We ran HSE06 (partly with r²SCAN force constants) + T-matrix and Boltzmann transport on substitutional bromine on the carbon site in β-silicon carbide (+1 charge state, 1 × 10²⁰ defects per cm³, excluding phonon scattering by free carriers) (remark: the same calculation in r2SCAN missed its lab check on dopants that give free carriers; the defect's scattering is probably a little low; from a small supercell, whose images affect the defect strongly) and found that its mean phonon-defect scattering rate (2 THz) is 0.72 ns⁻¹, its mean phonon-defect scattering rate (3 THz) is 7.7 ns⁻¹, its mean phonon-defect scattering rate (4 THz) is 180 ns⁻¹, its mean phonon-defect scattering rate (6 THz) is 110 ns⁻¹, its mean phonon-defect scattering rate (8 THz) is 120 ns⁻¹ and its mean phonon-defect scattering rate (12 THz) is 100 ns⁻¹. When the recoil ejection of AlF2 from the surface of reconstructed a-Al2O3 surface with OH, further modified with 1.8 HF per nm² (AlF2 launched as a whole along the outward normal, its Al having 2 bonds to surface O and lying 1.68 Å below the outermost atom, 1.11 nm² surface cell, T = 0 K) is calculated with r²SCAN+rVV10 on r²SCAN geometries (remark: not checked against measurements; a learned potential made the glass), the frozen-atom removal energy (to take neutral AlF2 far away with every atom frozen) is 8.60 eV. When an O vacancy near the interface of SiO2 on Ge(001) (0.5 Å into the amorphous SiO2 from interface 1, total charge 0, reaction: Si-Ge + H2 → Si-H + H-Ge) is calculated with hybrid DFT (HSE06) (remark: one path at one site in one model; an end point may not be fully relaxed; may include a change elsewhere in the stack; the path dips below its start; the reactants have a lower arrangement; not checked against measurements), the energy of the initial state relative to the neutral site alone and H2 in the gas is 0.95 eV. When an ordered monolayer of the amine C6H7N (R-NH2 → RNH2*, R = phenyl) on clean ruthenium (10-10) surface is calculated with optB88-vdW on rev-vdW-DF2 geometries (remark: not checked against measurements; a small difference, which magnifies errors; at one density or more, a ring has leant over, and binds through its carbons), the reaction energy per added molecule (on going from 3.49 to 4.36 per nm², negative if favourable) is -0.7 eV. When substitutional manganese on the gallium site neighboring substitutional tin on the gallium site in gallium nitride (charge +1, spin 2, about C1 symmetry, nucleus: Ga with 4 N at 1.94 to 1.95 Å, 3.12 Å from the atom with the most spin, mean of 2 alike) is calculated with PBEsol on HSE06 geometries (remark: the isotropic part lacks core polarization), the isotropic ⁶⁹Ga hyperfine coupling a is 17.9 MHz and the axial ⁶⁹Ga hyperfine coupling b (A∥ = a + 2b) is 1.09 MHz. We ran ωB97M-V/C-PCM//B3LYP-D4 on the aqueous cleavage of the Si-H bond of Si(OH)3-H by F⁻ with NH4⁺ (3 additional explicit water molecules, 1 M preassociated etchant, associative pathway) (remark: this method missed its lab check) and found that its Gibbs energy barrier at 25 °C (largest rise from the reactants or any minimum reached first) is 73.2 kJ/mol and its log10 of the Eyring rate per bond in s⁻¹ (25 °C, 1 mol/L of preassociated etchant) is 0.0. We ran r²SCAN+rVV10 on a wurtzite Al0.67Sc0.33N(0001) capacitor with short-circuited Mo(110) electrodes (8 cation planes thick, ordered alloy with zigzag chains of the rarer cation, bcc Mo strained to fit the film, single domain, with Ti in place of the metal of the electrode's first plane at its top interface, polarized toward the top interface) (remark: not checked against measurements) and found that its mean out-of-plane polar cation-anion offset in the bulk is 0.50 Å. When a Ga atom (neighbours O at 1.85, 1.87 and 1.88 Å; H at 1.55 Å; nearest metal Ga at 2.95 Å; 1.55 Å from the defect) at an O vacancy holding two H (charge 0; as two H on metals; the missing O was bonded to 1 In, 2 Ga and 1 Zn; nearest metals Ga at 2.0 Å, Ga at 2.2 Å, In at 2.3 Å, Zn at 2.8 Å and Ga at 3.4 Å) in amorphous oxide with a metal composition of In:Ga:Zn = 2:3:1 is calculated with LAK ΔSCF on r²SCAN geometries (remark: not checked against measurements; a learned potential made the glass), the core-level Ga 2p binding-energy shift (relative to its element's mean in the defect-free film) is -0.27 eV. When palladium interstitial migration in bromellite (beryllium oxide) (path: the lowest for long-range travel within one plane, charge 0) is calculated with DFT (r2SCAN) (remark: not checked against measurements), the migration barrier at a hydrostatic volume change of -1.5% is 0.653 eV, the migration barrier at a hydrostatic volume change of +1.5% is 0.592 eV, the migration barrier at -2% biaxial strain in the (001) plane is 0.634 eV, the migration barrier at -1% strain under uniaxial stress along [100] in the most favourable orientation is 0.640 eV and the migration barrier at +1% strain under uniaxial stress along [100] in the most favourable orientation is 0.614 eV. We ran r²SCAN+rVV10 on the band of the antisymmetric C-H stretch of CH2 bonded to C and Mo (one mode per cell) at the reacting site after the step O-MoCl4* + BEt3 → O-MoEtCl3* + BEt2Cl (earlier: MoCl5 binds at O-H and loses Cl as HCl) on Q³ α-cristobalite SiO2(101) surface (4.9 SiOH nm⁻²) (1.6 nm² supercell) (remark: not checked against measurements; the product may have lower forms) and found that its infrared intensity (per cell, field normal to the surface) is 0.0 km/mol. We ran HSE06-D3//r²SCAN+rVV10 on CF2/Ge(100)-(2×1) with SH and H on opposite ends of each dimer and every SH on the same side of the row (coverage 0.78 per nm², reacted: CHF2 (with H from the surface, on Ge)) (remark: not checked against measurements; other products may be lower) and found that its reactive adsorption energy from the gas (negative if exothermic) is -2.74 eV. When Sc on Hf's site next to interstitial H in HfZrO4 (space group Pc) (an ordered alloy, in its lowest form at each charge) is calculated with hybrid DFT (HSE06) (remark: not checked against measurements), the transition level above valence band (0/-2) is 4.23 eV, the pressure coefficient of the transition level's height above the valence band (0/-2) is 7 meV/GPa and the pressure coefficient of the transition level's depth below the conduction band (0/-2) is 3 meV/GPa. We ran LAK ΔSCF on r²SCAN geometries on a random atom in amorphous InZnO_x (In/Zn = 1/3) (free of defects) (remark: not checked against measurements; a learned potential made the glass) and found that its core-level O 1s binding-energy shift (relative to its element's mean in the defect-free film, mean over the 22 sites where it's bonded to 1 In and 3 Zn) is 0.11 eV, its core-level O 1s binding-energy shift (relative to its element's mean in the defect-free film, mean over the 9 sites where it's bonded to 4 Zn) is 0.16 eV, its core-level Zn 2p binding-energy shift (relative to its element's mean in the defect-free film, mean over 14 sites) is -0.02 eV, its core-level Zn 2p binding-energy shift (relative to its element's mean in the defect-free film, lowest of 14 sites) is -0.45 eV, its core-level Zn 2p binding-energy shift (relative to its element's mean in the defect-free film, highest of 14 sites) is 0.62 eV and its scatter (1σ) of the core-level Zn 2p binding-energy shift (over 14 sites) is 0.27 eV. When an In atom (bonded to 5 O; 3.65 Å from the defect) at interstitial H (charge -1; as a hydroxyl; nearest metals In at 2.7 Å, Zn at 2.7 Å, Ga at 2.8 Å, Zn at 2.8 Å and Zn at 3.3 Å) in amorphous oxide with a metal composition of In:Ga:Zn = 5:1:6 is calculated with HSE06 on r²SCAN geometries (remark: such values missed their lab check, which had only other elements; a learned potential made the glass; it may ionize in a larger cell; metals trap two of the electrons, and in HSE06 such forms are almost never as stable as charge +1), the quadrupole coupling C_Q of ¹¹⁵In is 299 MHz. When the ligand transfer F* + BCl3 → Cl* + BFCl2, which hands Cl to the added Al atom (originally bonded to 5 F; already with 1 Cl in place of as many F) on defective α-AlF3(01-12) surface with one AlF3 added as an ad-unit (surface unit cell of 1.92 nm²) is calculated with transition-state theory on RPBE//r²SCAN+rVV10 (remark: r2SCAN+rVV10 missed its lab check on barriers; a higher saddle may lie on the way; the barrier may be largely the molecule's release from another site; the saddle may be that of another motion), the log10 of the rate of crossing the barrier in s⁻¹ (from the gas at 1 Torr, per free site, 150 °C) is -15.8, the log10 of the rate of crossing the barrier in s⁻¹ (from the gas at 1 Torr, per free site, 250 °C) is -12.5 and the log10 of the rate of crossing the barrier in s⁻¹ (from the gas at 1 Torr, per free site, 350 °C) is -10.2. We ran DD-r²SCAN on substitutional gold on the indium site in indium phosphide (lowest formation energy configuration for each q) and found that its relaxation volume (charge -1, Fermi level at the valence band top) is -8.3 Å³, its relaxation volume (charge -1, Fermi level at the conduction band bottom) is -22.4 Å³, its slope of the formation energy with tensile biaxial strain in the (001) plane (charge -1, Fermi level at the valence band top, minimum over orientations) is -36 meV/%, its slope of the formation energy with tensile biaxial strain in the (001) plane (charge -1, Fermi level at the valence band top, maximum over orientations) is 69 meV/%, its slope of the formation energy with tensile strain under uniaxial stress along [110] (charge -1, Fermi level at the valence band top, minimum over orientations) is -18 meV/% and its slope of the formation energy with tensile strain under uniaxial stress along [110] (charge -1, Fermi level at the valence band top, maximum over orientations) is 34 meV/%. When the gas-phase dissociation Ti(NMe2)3(SMe)⁺ → Ti(NMe2)3⁺ + SMe is calculated with ωB97M-V//ωB97X-D3(BJ) (remark: not checked against measurements), the dissociation energy at 0 K is 1.82 eV. When an O atom (bonded to 3 In; 3.50 Å from the defect) at interstitial H (charge -1; as a hydroxyl; nearest metals Zn at 2.5 Å, Zn at 2.7 Å, In at 2.8 Å, In at 2.8 Å and In at 3.0 Å) in amorphous InZnO_x (In/Zn = 1/1) is calculated with DFT (r2SCAN) (remark: such values missed their lab check; a learned potential made the glass; it may ionize in a larger cell; metals trap two of the electrons, and in HSE06 such forms are almost never as stable as charge +1), the quadrupole coupling C_Q of ¹⁷O is 5.20 MHz and the field-gradient asymmetry η is 0.31. When substitutional mercury on the gallium site in gallium phosphide (charge 0, spin 1/2, about Cs symmetry, nucleus: Hg with 4 P at 2.47 to 2.54 Å, part of the defect, 2.54 Å from the atom with the most spin) is calculated with r²SCAN on HSE06 geometries (remark: probably depends on the cell's size; sensitive to the k-mesh; the isotropic part lacks core polarization), the isotropic ¹⁹⁹Hg hyperfine coupling a is -255 MHz and the axial ¹⁹⁹Hg hyperfine coupling b (A∥ = a + 2b) is 50.5 MHz. We ran DFT-LDA on Pca2₁ HfO2 with 6.25% Sc on cation sites, compensated by vacancies on 1.56% of O sites (biaxially strained (-2%) (001) film, single Hf30Sc2O63 SQS, coherent polarization reversal through the tetragonal structure) (remark: not checked against measurements) and found that its switching barrier is 57.7 meV per formula unit, its energy of the reversed state relative to the start, with the dopants left in place is 5.9 meV per formula unit and its spontaneous polarization (half the charge switched along c) is 57.9 μC/cm². We ran DFT (r2SCAN) on an additional gallium atom in the amorphous LaAlO3 matrix (q = +2 e, Fermi level in mid-gap, arithmetic mean over the global-minimum sites of the cells) (remark: not checked against measurements; a learned potential made the glass; the glass settled further in some cells) and found that its solution energy (against bulk Ga) is 1.03 eV and its solution energy (against a free Ga atom) is -1.81 eV. When vacancy-assisted zirconium migration in Al3Ni2 (space group P-3m1, #164) (replacing nickel, with a nickel-site vacancy as its partner) is calculated with DFT (r2SCAN) (remark: this method missed its lab check; an upper bound), the activation energy of diffusion at a fixed vacancy concentration is 2.08 eV. When polar orthorhombic (Pca21) ZrO2 with Al on 6.25% of the cation sites and Ta on 6.25% of the cation sites ((001) film at -2% biaxial strain, one quasi-random Zr28Al2Ta2O64 cell, lowest unconstrained path found for polarization reversal in 32 formula units) is calculated with HSE06 on r²SCAN+rVV10 geometries (remark: not checked against measurements), the switching barrier is 24.3 meV per formula unit. When the reaction cyclo[CH2CH2CH2CH2CHCH]* → cyclo[CH2CH2CH2CHCHCH]* + H* on Pt(111) is calculated with optB88-vdW//rev-vdW-DF2 (remark: the same calculation in rev-vdW-DF2 missed its lab check), the activation barrier from the adsorbed reactant is 0.68 eV and the energy of the transition state relative to the gas-phase reactant is -0.84 eV.